DFT results

Bi<sub>2</sub>LiNaTe<sub>4</sub> (Pmma), 2 + 2 superlattice by r2SCAN meta-GGA (remark: doubtful: differences from other cells or methods may come from unequal k-meshes, smearings or other settings) → electron effective mass 0.07 m_0
S<sub>2</sub>V, nanosheet, two layers, parallel, S over S by PBE+D3(BJ) → mean density of states in a window of roughly ±0.2 eV centred on E<sub>F</sub> 0.397 states/eV per atom, spin polarization near E<sub>F</sub> -22.03 %, largest atomic spin magnetic moment 0.801 μ_B, adhesion energy between the two layers 0.381 J m-2